SCAN gives HfCoNiSi₂ (space group Cccm) (remark: doubtful: it includes the strain energy of another functional's geometry) a formation energy of -0.74 eV per atom.
optB88-vdW predicts that B2 CdLa has a formation energy of -0.34 eV per atom.
rSCAN gives KRbSn₂O₃ (space group R3̄m) (remark: doubtful: it includes the strain energy of another functional's geometry) a formation energy of -1.57 eV per atom.
WC gives LiNbIrAl (space group P4̄2m) (remark: doubtful: it includes the strain energy of another functional's geometry) a formation energy of -0.52 eV per atom.
optPBE-vdW predicts that InBiSe2 (space group P4/mmm) has a formation energy of -0.35 eV per atom.
MS-B86bl predicts that CoNiC₂ (space group Pm) has a formation energy of 0.64 eV per atom.
r2SCAN gives NbCo3Zn2 (space group P4/mmm) a formation energy of 0.00 eV per atom.
optB86b-vdW gives NbSe (space group P-6m2) (remark: doubtful: it includes the strain energy of another functional's geometry) a formation energy of -0.61 eV per atom.
revTPSS gives ZrHf3Si3Ge (space group Pm) (remark: doubtful: it includes the strain energy of another functional's geometry) a formation energy of -0.93 eV per atom.
LDA predicts that Mo₃Pd₂ (space group I4/mmm) (remark: doubtful: it includes the strain energy of another functional's geometry) has a formation energy of 0.01 eV per atom.
r²SCAN+D3(BJ)-ATM gives C5H8Cl8Nb2O5 (space group P21/c) a formation energy of -1.06 eV per atom.
PET-OMAD-S (machine-learned potential) gives CdHg3S4 (space group Pc) a formation energy of -0.30 eV per atom.
rev-vdW-DF2 gives WSTe (space group Aem2) a formation energy of -0.25 eV per atom.
PBEsol predicts that TaW₄MoN₆ (space group P3m1) has a formation energy of -0.33 eV per atom.
mBEEF predicts that TiNbN (space group P4/nmm) has a formation energy of -1.16 eV per atom.
PBEsol gives Ba4Zr3O10 (space group I4/mmm) a formation energy of -3.35 eV per atom.
r2SCAN gives BaSiSe₃ (space group C2/m) a formation energy of -1.33 eV per atom.
MS-B86bl predicts that Ca₄Au₂O (space group P2₁/m) (remark: doubtful: it includes the strain energy of another functional's geometry) has a formation energy of -1.17 eV per atom.
PBEsol gives Pb5Se4Te (space group P3m1) a formation energy of -0.36 eV per atom.
PBEsol predicts that SrZnSSe (space group R3m) has a formation energy of -1.19 eV per atom.
MACE-MPA-0 (machine-learned potential) gives PtNi3Al4 (space group Im-3m) a formation energy of -0.71 eV per atom.
LAK gives RbRuF6 (space group R-3m) (remark: doubtful: it includes the strain energy of another functional's geometry) a formation energy of -2.50 eV per atom.
HSE06 predicts that PbHfSe₃ (space group Pm3̄m) has a formation energy of -0.82 eV per atom.
LDA predicts that Nb2VReS8 (space group Imm2) (remark: doubtful: it includes the strain energy of another functional's geometry) has a formation energy of -1.12 eV per atom.
r2SCAN predicts that SrCaSn4 (space group P2/m) has a formation energy of -0.54 eV per atom.
PBEsol predicts that a sheet of CdCl2 has a formation energy of -1.15 eV per atom.
MACE-MPA-0 (machine-learned potential) gives YPtPdIn (space group P6₃mc) a formation energy of -0.91 eV per atom.
rev-vdW-DF2 gives Ga4SbAs3 (space group Cm) (remark: doubtful: it includes the strain energy of another functional's geometry) a formation energy of -0.23 eV per atom.
PBEsol gives YTi₂Ru₃ (space group P4/mmm) a formation energy of -0.54 eV per atom.
MACE-MPA-0 (machine-learned potential) gives W2Rh4CuNi (space group P4/nmm) a formation energy of -0.17 eV per atom.
PBEsol gives Cu4MgSn (space group C2/m) a formation energy of -0.03 eV per atom.
PBEsol predicts that Hf2Ti4AuSb (space group Pm) has a formation energy of -0.38 eV per atom.